RuRh2In3 (space group #139) (+0.75% biaxial strain in the (001) plane) was studied in PET-MAD-S 1.6 (machine-learned potential), where its strain energy per atom equals 1.418 meV atom⁻¹ and its ⟨σ∥⟩ (tension positive) equals 1.844 GPa.
MoPt3Si5 (space group P3m1) was studied in r²SCAN+rVV10, where its E_form equals -0.3 eV per atom.